r²SCAN predicts that Sc₃RuAl₂ in P4/mmm, tetragonal has a CIELAB lightness of 79, an a* coordinate in CIELAB color space of 1, a color parameter b* of 3 and a CIELAB chroma C* of 3. r2SCAN+rVV10 gives PdN₂F₃ in C2/m, monoclinic an enthalpy of formation of -0.91 eV per atom.